Simulation summary

## (11-20)-oriented Fe3Ga2 surface (space group R-3m), slab thickness = 8.1 Å
HSE12 results
remark: doubtful: the cells may be in different spin or electronic states, so their differences needn't come from the stated change
density of states within about 0.2 eV of the Fermi level: 0.207 states/eV per atom
spin polarisation near the Fermi level: 5.82 %
largest spin moment on one atom: 3.190 μB

## NbSi6TaW (space group Fmm2)
optB88-vdW results
density of states within about 0.2 eV of the Fermi level: 0.259 states/eV per atom

## (110)-oriented CoHfInIr surface (space group F-43m), slab thickness = 9.0 Å
r2SCAN results
density of states within about 0.2 eV of the Fermi level: 0.499 states/eV per atom
spin polarisation near the Fermi level: 2.40 %
largest spin moment on one atom: 1.397 μB

## (110)-oriented ordered PdIn0.5Al0.5 surface (space group P4/mmm), slab thickness = 17.3 Å
HSE06 results
density of states within about 0.2 eV of the Fermi level: 0.270 states/eV per atom